Computed values

crystal	symmetry	functional	remark	result
ZrV2Ru3	P4/mmm, No. 123	r²SCAN	-	volume per atom 14.8 Å3/atom
LaPtGaAl2	I4mm, No. 107	r²SCAN	-	intensity reflection coefficient at 450 nm 51 %; intensity reflection coefficient at 550 nm 56 %; intensity reflection coefficient at 633 nm 59 %; intensity reflection coefficient at 650 nm 59 %
MnPtSbO6	C2/c, No. 15	r2SCAN+U	-	fully spin-polarised energy range at the top of the valence band 0.16 eV; opposite-spin CBM relative to the overall CBM 2.02 eV
TbAgPb	P63mc, No. 186	r²SCAN	-	density of states at the Fermi energy 0.13 per eV per atom
Zr4TiZn5	P4/mmm	r²SCAN	metallic, and in good metals electrons carry most of the heat	Pugh ratio (K/G) 2.15; longitudinal acoustic velocity 5.16 km s⁻¹; speed of sound (transverse waves) 2.77 km s⁻¹; average speed of sound 3.09 km s⁻¹; Debye temperature (ΘD) 353 K; glass limit of κ_lat 0.88 W/(m·K)
YMn3Al9	C2/m, No. 12	r²SCAN	-	volume per atom 15.7 Å3/atom
Li2MnV(P2O7)2	P1, No. 1	r2SCAN+U shifted to the HSE06 gap	-	computed absorption edge offset above Eg 0.07 eV; direct absorption onset at α = 10 μm⁻¹ 2.19 eV; α_dir(589 nm) 0.00 per μm; ideal solar conversion efficiency of a 0.5 micron thick PV cell without phonon-assisted absorption 9.3 %
Na2NiH4	I4/mmm	r²SCAN	-	formation energy per atom -0.23 eV/atom
Ba3SbO	Pm-3m, No. 221	r2SCAN+rVV10	-	shortest Ba–O bond length 2.69 Å; shortest Ba–Sb bond length 3.80 Å
Rb2MgP2Se6	P21/c, No. 14	r2SCAN+rVV10	-	average Bader charge of Rb 0.84 e; average Bader charge of Mg 1.67 e; average Bader charge of P 0.43 e; average Bader charge of Se -0.70 e
TaPdPt6	P4/mmm, No. 123	r²SCAN	-	plasma frequency 4.96 eV; r.m.s. Fermi speed 3.95 ×10⁵ m/s; bulk resistivity × electron mean free path 9.04 ×10⁻¹⁶ Ω m²; minimum unscreened plasma frequency 4.81 eV; max. plasma freq. 5.03 eV; ρλ product along the best axis 8.74 ×10⁻¹⁶ Ω m²
yavapaiite-type BaGe(PO4)2	-	r²SCAN	-	C44 50.2 GPa; C55 45.1 GPa; C66 60.2 GPa; C15 -23.3 GPa; C25 -10.7 GPa; C35 -14.5 GPa
ZrRhIrIn	I-4m2, No. 119	r²SCAN	-	shortest Rh–In bond length 2.82 Å; shortest Zr–Ir bond length 2.82 Å; shortest Zr–Rh bond length 2.82 Å
SrPt3Ag2	P6/mmm, No. 191	r²SCAN	-	density of states at the Fermi energy including spin-orbit interaction 0.36 per eV per atom
In2VCl2F2	C2/m, No. 12	r2SCAN+U+rVV10	-	total magnetic moment per atom 0.00 μB/atom
CrMnRuGe	F-43m, No. 216	r²SCAN	metallic, and in good metals electrons carry most of the heat	Pugh ratio (K/G) 2.22; longitudinal acoustic velocity 5.51 km s⁻¹; speed of sound (transverse waves) 2.92 km s⁻¹; average speed of sound 3.27 km s⁻¹; Debye temperature (ΘD) 408 K; glass limit of κ_lat 1.1 W/(m·K)
BaMg4In2	P42/mnm	r²SCAN	-	intensity reflection coefficient at 450 nm 69 %; intensity reflection coefficient at 550 nm 68 %; intensity reflection coefficient at 633 nm 67 %; intensity reflection coefficient at 650 nm 67 %
VCrCoGa	F-43m, No. 216	r²SCAN	-	ε1 at 633 nm 22; imaginary dielectric function ε2(633 nm) 27
Bi(SeO3)Cl	Pnma, No. 62	r²SCAN	-	6s orbital population per Bi atom (occupied states) 1.9; bismuth 6s band centre (filled states only, valence band top at zero) -8.03 eV; 6p orbital population per Bi atom (occupied states) 1.3; bismuth 6p band centre (filled states only, valence band top at zero) -3.55 eV; 4p orbital population per Se atom (occupied states) 2.1; selenium 4p band centre (filled states only, valence band top at zero) -4.65 eV
Cs2SnTeS2	C2/m	r2SCAN+rVV10	-	hull distance 0.0 meV atom⁻¹; cohesive energy 3.35 eV/atom; ρ_calc 4.10 g/cm3; E_form (SOC) -1.066 eV/atom
C8H12CaN2O8	P21/c, No. 14	r2SCAN+rVV10	-	1s orbital population per H atom (occupied states) 0.5; hydrogen 1s band centre (filled states only, valence band top at zero) -5.53 eV
RbNaCo2Cl8	P1, No. 1	r2SCAN+U+rVV10	-	shortest Co–Cl bond length 2.17 Å; shortest Na–Cl bond length 2.78 Å; shortest Rb–Cl bond length 3.46 Å
NaLuRuH6	F-43m	r2SCAN shifted to the HSE06 gap	-	n∞ 2.22; ion-clamped dielectric constant 4.93; 589 nm refractive index 2.29; Abbe coefficient 26; direct absorption onset at α = 1 μm⁻¹ 4.15 eV; computed absorption edge offset above Eg 0.10 eV
Ba3Fe2SnO9	P-3m1	r2SCAN+U	-	5p orbital population per Sn atom (occupied states) 0.9; DOS-weighted average of E − EF over occupied Sn 5p states -4.06 eV; 2p orbital population per O atom (occupied states) 5.2; DOS-weighted average of E − EF over occupied O 2p states -1.92 eV